Simulation summary

ZrSe$_2$ (space group C2/m), Bi$_{Se}$ center, 1 in every 24 substituted | r2SCAN+D3(BJ) | cell parameter a: 6.559 Å | lattice constant b: 3.777 Å | c-axis length: 6.761 Å | mean dopant–neighbour distance over the 3 closest atoms: 3.059 Å | relative change in volume per atom: 0.711 %
MnRhBi$_3$ (space group C2/m), Re$_{Mn}$ center (10-fold site), 1 in every 6 substituted | DFT (r2SCAN) (remark: doubtful) | cell parameter a: 9.552 Å | lattice constant b: 14.03 Å | c-axis length: 3.792 Å | mean dopant–neighbour distance over the 2 closest atoms: 2.954 Å | relative change in volume per atom: -1.697 %